Calculated properties

B2 MnV, -1% biaxial strain in the (001) plane; PBEsol; density 7.815 g/cm^3; average distance from each atom to its closest neighbor 2.445 Å; shortest center-to-vertex distance in the V coordination polyhedron 2.445 Å; distance from vanadium to the furthest atom in its first coordination sphere 2.445 Å; strain perpendicular to the (001) plane 0.507 %
B2 TiPt [Pm-3m]; PBE; density 12.57 g/cm^3; average distance from each atom to its closest neighbor 2.752 Å; length of lattice vector a 3.178 Å; mean Pt-site bond distance (CN = 8) 2.752 Å; vs experimental value: a = 3.192 Å (B2)